Crystal	Symmetry	Case	Method	Remark	Result
diamond cubic elemental silicon	Fd-3m	complex of a single vacancy and substitutional Te, M_tot = 2 μ_B at q = 0, M_tot = 1 μ_B at q = -1	DD-r2SCAN	the spin is unsure; such values missed their lab check	structural relaxation energy of the q = 0 state from the atomic positions of the q = -1 state 0.19 eV; Huang–Rhys factor S for relaxation in charge state 0 from the geometry of charge state -1 12; effective harmonic phonon energy of the q = 0 potential energy curve in the 0/-1 configuration coordinate diagram 16 meV; structural relaxation energy of the q = -1 state from the atomic positions of the q = 0 state 0.17 eV; Huang–Rhys factor S for relaxation in charge state -1 from the geometry of charge state 0 11; effective harmonic phonon energy of the q = -1 potential energy curve in the 0/-1 configuration coordinate diagram 15 meV
amorphous AlF3	-	reaction Al* + 3 F* + 3 HCOOH(g) → Al vacancy + Al(HCOO)3(g) + 3 HF(g) at a top Al atom (originally bonded to 5 F), 1.39 nm² cell	r2SCAN+rVV10	this method missed its lab check on which materials etch; one site of one small amorphous model	overall energy of reaction per atom etched 4.18 eV
antipolar orthorhombic (Pbca) Hf0.5Zr0.5O2 with La on 6.25% of the cation sites and compensating vacancies on 1.56% of the O sites	-	clamped to the polar phase's (111) plane at +3% biaxial strain, in its own lowest orientation, one quasi-random Hf15Zr15La2O63 cell	DFT (PBEsol)	not checked against measurements	shortest axis of the pseudocubic unit cell 5.132 Å; pseudocubic lattice parameter b_pc, with a_pc ≤ b_pc ≤ c_pc 5.138 Å; longest pseudocubic lattice parameter 5.312 Å
WOCl4 + C2H4 dissociation channel of the isolated WOCl4(C2H4) molecule	-	-	B2GP-PLYP-D3(BJ)//ωB97X-D3(BJ)	not checked against measurements	bond dissociation energy at 0 K 0.34 eV
gas-phase dissociation SiMe3(iPr) → SiMe3 + iPr	-	-	r2SCAN-D4//ωB97X-D3(BJ)	not checked against measurements	bond dissociation energy at 0 K 3.22 eV
gaseous Rh(PF3)2⁻	-	singlet, anion of: bis(trifluorophosphine)rhodium	ωB97X-D3(BJ)	-	net Hirshfeld charge on the Rh atom -0.20 e; Hirshfeld charge on each trifluorophosphine ligand -0.40 e
bare Mo(110) versus amorphous Si3N4 with 4.3 NH2 and 4.3 NH per nm²	-	initial uptake of MoCl5 after the inhibitor tris(dimethylamino)(methyl)silane (100 Pa; a full layer wherever it stays), precursor at 10 Pa	transition-state theory on rev-vdW-DF2//r2SCAN+rVV10 (no better than guessing on published processes)	this method missed its lab check on sticking probabilities; first steps on ideal surfaces, not a film's selectivity; one patch of a glass that a learned potential made; the slab has a lower form; this approach missed its lab check on selectivity; uptake on Mo(110) may be too high; uptake on Si3N4 may be too high	decadic logarithm of the uptake rate ratio r(Mo(110))/r(Si3N4) at 250 °C 0.0
amorphous In-Ga-Zn oxide (In:Ga:Zn = 3:1:2)	-	O atom (bonded to 1 In, 1 Ga and 1 Zn; 3.45 Å from the defect) at interstitial H (charge +1; as a hydroxyl; nearest metals Zn at 2.4 Å, In at 2.5 Å, In at 2.7 Å, Ga at 3.0 Å and In at 3.0 Å)	r2SCAN meta-GGA	such values missed their lab check; a learned potential made the glass	NQCC C_Q for ¹⁷O 5.18 MHz; EFG tensor asymmetry 0.20
amorphous In-Ga-Zn-O (In:Ga:Zn = 2:2:1)	-	O atom (bonded to 2 In, 1 Ga and 1 Zn; 2.70 Å from the defect) at interstitial H (charge -1; as H on metal; nearest metals Ga at 1.7 Å, Zn at 1.7 Å, In at 3.0 Å, Ga at 3.0 Å and In at 3.2 Å)	r2SCAN meta-GGA	not checked against measurements; a learned potential made the glass; usually not the lowest form at this charge; includes a lasting rearrangement of the glass; without the cell's charged background, about 0.2 eV higher per unit of positive charge; with the core hole its sign may differ	initial-state O 1s core-level binding energy shift relative to the O average in the defect-free film -0.37 eV; ΔE_B(O 1s, initial state) with respect to the same site in the defect-free cell -0.07 eV
the gas-phase reaction GeMe3(OH) → GeMe3 + OH	-	-	PBE0-D3(BJ)	-	Ge-O bond distance to the departing ligand in the reactant complex 1.794 Å; summed Wiberg-Mayer bond order to the departing ligand 0.78; relaxed force constant of the bond that breaks 353 N/m; q_Bader(LG), reactant (LG = leaving group) -0.67 e; electronic bond dissociation energy without fragment relaxation 445 kJ mol⁻¹
amorphous In-Ga-Zn-O (In:Ga:Zn = 2:1:1)	-	In atom (with a share of the trapped electrons; neighbours O at 2.07, 2.10 and 2.11 Å; nearest metal In at 2.86 Å; 4.0 Å from the defect) at an O vacancy holding one H (charge -1; as H on metal; the missing O was bonded to 1 In and 2 Ga; nearest metals Ga at 1.9 Å, In at 2.0 Å, Ga at 2.7 Å, Zn at 3.1 Å and Zn at 3.3 Å)	r2SCAN meta-GGA	a learned potential made the glass; it may ionize in a larger cell; metals trap two of the electrons, and in HSE06 such forms are almost never as stable as charge +1	additional s electron count in the atom's sphere compared with its defect-free value 0.13
electron-impact dissociative attachment of TaF3(OH) gas forming TaF2(OH) and F⁻	-	-	r2SCAN-D4//ωB97X-D3(BJ)	not checked against measurements	minimum energy thermochemically required for the reaction at 0 K 2.75 eV
monoclinic gallia	-	N at an interstitial site, total magnetic moment 1 μB for q = +2 and 2 μB for q = +1, metastable configuration at q = +2	HSE06 hybrid DFT	such values missed their lab check	luminescence band width at 0 K for capture of an electron by the defect with charge +2 0.50 eV
clean W(100)	-	one impact of a neutral 15 eV He atom, projectile launched perpendicular to the surface, aimed to miss top-layer tungsten by 1.63 Å and tungsten 1.5 Å deep by 1.06 Å, 0 K substrate, depths taken from the highest host atom, negative above it	r2SCAN molecular dynamics	one trajectory, not a mean	nearest-neighbor distance d_NN of the projectile at 0.5 fs 3.52 Å; nearest-neighbor distance d_NN of the projectile at 2.9 fs 2.96 Å; nearest-neighbor distance d_NN of the projectile at 5.3 fs 2.45 Å; nearest-neighbor distance d_NN of the projectile at 7.8 fs 2.01 Å; nearest-neighbor distance d_NN of the projectile at 10.4 fs 1.71 Å; nearest-neighbor distance d_NN of the projectile at 13.2 fs 1.67 Å
amorphous SiO2 with a surface OH density of 4.1 nm⁻²	-	band of the twist of CH2 bonded to C and N (mixed with the rock of CH3 bonded to C; 3 modes per cell) at the reacting site before the step O-H* + O-Hf(NEtMe)3* → (O)2Hf(NEtMe)2* + HNEtMe (earlier: Hf(NEtMe)4 binds at O-H and loses NEtMe as HNEtMe), cell covering 1.5 square nanometres	DFT (PBEsol)	such values missed their lab check in r2SCAN+rVV10; one small patch, and a learned potential made the glass	intensity-weighted band center in the harmonic approximation 1260 cm-1
4-atom titanium cluster on the (111) surface of copper	-	non-reacted adsorption configuration	r2SCAN+rVV10	this method missed its lab check	energy of the heaped or upright form less the flat-lying form 0.90 eV
amorphous In-Ga-Zn-O (In:Ga:Zn = 1:2:1)	-	O atom (bonded to 2 Ga and 1 Zn; to 3 Ga without the defect; 2.78 Å from the defect) at an O vacancy (charge +2; the missing O was bonded to 2 Ga and 1 Zn; nearest metals Zn at 2.1 Å, Ga at 2.7 Å, Ga at 2.9 Å, Ga at 3.3 Å and Ga at 3.3 Å)	r2SCAN meta-GGA	such values missed their lab check; a learned potential made the glass; includes a lasting rearrangement of the glass	NQCC C_Q for ¹⁷O 4.03 MHz; EFG tensor asymmetry 0.63
amorphous In-Ga oxide (In:Ga = 1:1)	-	O atom (bonded to 3 Ga; 2.54 Å from the defect) at an O vacancy (charge +2; the missing O was bonded to 2 In and 1 Ga; nearest metals In at 2.2 Å, In at 2.2 Å, Ga at 2.3 Å, Ga at 3.5 Å and Ga at 3.5 Å)	r2SCAN meta-GGA	such values missed their lab check; a learned potential made the glass	NQCC C_Q for ¹⁷O 5.18 MHz; EFG tensor asymmetry 0.15
hexagonal ZrMoP	P-62m	r2SCAN-optimized geometry	r2SCAN + Boltzmann transport with a constant mean free path	this method missed its lab check; the mean Hall coefficient's sign depends on the scattering that is assumed; the bands' parts of the mean Hall coefficient nearly cancel, so unequal scattering could change even its sign; so anisotropic that a polycrystal's value can lie far from the mean	initial slope dρ_H/dB of the ordinary Hall resistivity for B ∥ a at 295 K (negative if electron-like) 5.12 ×10⁻¹⁰ m³/C; normal Hall coefficient at 295 K in a weak magnetic field parallel to c (negative for n-type conduction) -4.72 ×10⁻¹⁰ m³/C; direction-averaged ordinary low-field Hall coefficient R_H at 295 K (negative for electrons) 1.84 ×10⁻¹⁰ m³/C
cubic AlSb (aluminium antimonide)	F-43m	B_Al at the (111) intrinsic stacking fault, charge state 0	r2SCAN (VASP)	-	Bader charge on B at the site closest to the fault plane -0.3 e; d_min(B–Sb) at the site closest to the fault plane 2.375 Å; off-site shift Δr(B) at the site closest to the fault 0.01 Å; Bader charge of B far from the fault -0.3 e; minimum B–Sb distance far from the fault plane 2.372 Å; off-site shift Δr(B) at a site remote from the fault 0.00 Å
bilayer of MoSSe (Se-Mo-S from the bottom) on MoSe2 sliding from AbA BaB to AbA CbC stacking	-	stacking listed bottom to top, anions in uppercase, layers strained to a common in-plane lattice constant	r2SCAN+rVV10	not checked against measurements	binding energy between AbA BaB-stacked layers 21.75 meV/Å^2; barrier height ΔE for sliding out of the AbA BaB registry 25.50 meV per unit cell; sliding energy barrier per unit area from AbA BaB stacking 2.758 meV/Å^2; energy barrier for sliding out of the AbA CbC configuration 3.45 meV per unit cell; maximum shear stress along the interlayer sliding path out of AbA BaB 576 MPa
reaction Ti(CH3CH(CH3)O)4(g) + 2 SiH2I2(g) → TiSi2(s) + 4 CH3C(CH3)O(g) + 2 H2(g) + 4 HI(g)	-	-	r2SCAN+rVV10//rev-vdW-DF2	this method missed its lab check, putting depositions too far uphill	reaction energy (electronic) 8.62 eV; reaction Gibbs energy at 200 °C with all gaseous species at partial pressures of 1 bar 2.94 eV; reaction Gibbs energy at 300 °C with all gaseous species at partial pressures of 1 bar 1.94 eV; reaction Gibbs energy at 400 °C with all gaseous species at partial pressures of 1 bar 0.93 eV
a-Al2O3 (7.2 OH/nm²)	-	Zn atom (in C2H5Zn; bonded to C, and to 3 O of the surface) of reacted ZnEt2 (split into C2H5Zn (on O) and C2H5 (on Al)), adsorbed at a surface density of 0.45 × 10¹⁴ per cm²	PBEsol ΔSCF on r2SCAN+rVV10 geometries	its lab check passed, but had no case like this; one small patch, and a learned potential made the glass; the surface is metastable, as it has a lower form; its calibration, in a metal, may not carry over; other products may be lower	E_B(Zn 2p3/2) (adsorbate-free surface E_vac = 0, calibrated to one experimental line) 1026.64 eV
gaseous SiCl2BrI	-	name: bromodichloroiodosilane	binary-encounter-Bethe (BEB) theory on Hartree-Fock orbitals with an ωB97M-V threshold	not checked against measurements	total electron-impact ionization cross section at the peak 17.2 Å²; electron energy E_max at peak ionization cross section 64 eV
gaseous SiH3(OtBu)	-	-	PBE0-D3(BJ)	-	Si-H bond distance, center to ligand 1.488 Å; Si-O bond distance, center to ligand 1.638 Å; IAO charge on the central Si 0.89 e; QTAIM charge on the central Si 2.87 e
originally bare TiN(100) in which 5.6 N per nm² were replaced by 3 F apiece	-	reaction N(surface) + 3/2 F2(g) → 3 F(surface) + 1/2 N2(g), simulation cell with a 0.71 nm² cross-section parallel to the surface	rev-vdW-DF2//r2SCAN+rVV10	not checked against measurements; a rebuilt layer, which a real surface needn't reach	mean energy change of the reaction on going from zero to this coverage -10.48 eV
glassy phosphosilicate network of composition Si32P4O74 with 0.125 P atoms per Si	-	reaction Si-O + HCl → Si-Cl + H-O of one molecule with one Si-O bond, minimum encountered when sampling such bonds	PBE0-D3(BJ) on r2SCAN+rVV10 geometries	barely checked against measurements; the glass is a bond-switching model; probably about 0.2 eV too low, to judge by coupled cluster on molecules	ΔE‡ (relative to the separated gas molecule and glass) 0.64 eV
the reaction Mo(C6H6)2* + O* → Mo(cyclo[CCHCHCHCHCH])(C6H6)* + OH* on Mo(110) precovered with 9.1 O per nm²	-	1.75 nm² cell	r2SCAN+rVV10//rev-vdW-DF2	the same calculation in rev-vdW-DF2 missed its lab check on clean surfaces' barriers; the barrier may be far too high, as the path may not begin at the reactant's lowest pose; the clean surface's cell may differ in width	E_TS(covered) − E_TS(clean), both relative to the gas phase 1.35 eV
GaN(0001), with three F for every four top Ga atoms	-	reaction Ga* + F* + SiCl4(g) → GaCl* + SiFCl3(g) at a top Ga atom (originally bonded to 3 N and 3 F), simulation cell with a 1.40 nm² cross-section parallel to the surface	HSE06-D3(BJ)//r2SCAN+rVV10	not checked against measurements; the polar slab has an unscreened field	ligand uptake energy (negative = exothermic) -1.08 eV
tetragonal Pt3Ga	P4/mbm	r2SCAN-optimized geometry	r2SCAN + Boltzmann transport with a constant relaxation time	this method missed its lab check on Hall coefficients for a constant mean free path; the mean Hall coefficient's sign depends on the scattering that is assumed	initial slope dρ_H/dB of the ordinary Hall resistivity for B ∥ a at 295 K (negative if electron-like) 0.809 ×10⁻¹⁰ m³/C; normal Hall coefficient at 295 K in a weak magnetic field parallel to c (negative for n-type conduction) 2.77 ×10⁻¹⁰ m³/C; direction-averaged ordinary low-field Hall coefficient R_H at 295 K (negative for electrons) 1.46 ×10⁻¹⁰ m³/C
acetic acid attack in water that cleaves the Ga–N bond of a Ga(OH)2(H2O)-NHGa(OH)2(H2O) cluster used to model GaN	-	pathway with the entering group first bound to the metal, at 1 M etchant with 3 more explicit waters	B3LYP-D4/C-PCM	this method missed its lab check; the metal has fewer neighbors than in many solids, so may react far more easily than its film; the metal may hold too few waters; ωB97M-V's barriers on metals are below measured ones; forms with a further bridge, which can be much lower, were left out	rise in G at 25 °C evaluated between the same two points as the ωB97M-V barrier 44.4 kJ mol⁻¹
Ca2MgPd2	Immm	r2SCAN structure, axes a < b < c	HSE06 hybrid DFT	-	ρ₀λ product along a (constant mean free path approximation) 12.6 ×10⁻¹⁶ Ω m²; ρ₀λ product along b (constant mean free path approximation) 14.3 ×10⁻¹⁶ Ω m²; (ρ₀λ)_c, constant mean free path 16.5 ×10⁻¹⁶ Ω m²; ρ·λ (constant-MFP model, with ρ taken as 3/Tr σ) 14.3 ×10⁻¹⁶ Ω m²